According to r²SCAN, InGaMgO₄ (space group R3m, no. 160) has a cell volume per atom of 11.6 Å3/atom.

According to GGA-PBEsol, WNi7 (space group Fm-3m) (+0.8% uniaxial strain along [111]) (remark: doubtful: the run may have ended in a false, metastable or unconverged electronic or spin state) has a magnetization M of 0.03 Bohr magnetons per atom.

At the WC level, MgYAu₂ (space group Amm2, no. 38) (remark: doubtful: it relaxed to a cell whose proportions differ from the given one's by over 8%) shows a K_0 of 93 GPa.

At the GGA-PBEsol level, Fe₂MnNi (space group Fm3̄m, no. 225) shows a magnetization M of 1.68 Bohr magnetons per atom.

According to rev-vdW-DF2, Tl₂O (space group R3̄m, no. 166) has an orientationally averaged effective hole mass (harmonic average) of 0.177 m_e.

According to WC, orthorhombic tridymite (SiO₂) (space group C222₁, no. 20) (uniaxial [100] strain of -1%) has an elastic strain energy of 0.188 meV atom⁻¹ and a σ_uniaxial (tensile > 0) of -0.459 GPa.

At the MS-PBEl level, Pd₄Al (space group I4/m, no. 87) (lattice parameters set to Ni₄Al values) shows a density of electronic states g(E) within roughly 0.2 eV on either side of the Fermi level of 0.509 states/eV per atom.

At the PET-OMat-S+D3(BJ) (machine-learned potential) level, Mg₂Hg₃Te₅ (space group I4̄m2, no. 119) shows a lowest Γ-point phonon frequency excluding acoustic modes (imaginary reported as negative) of 18.57 cm⁻¹.